Q: What does mBEEF give for triclinic Sr2Au2InAg in P1, #1 (remark: doubtful: it includes the strain energy of another functional's geometry)?
A: The energy of mixing from SrAuAg and SrAuIn in the C2/m structure is 16.17 meV/atom.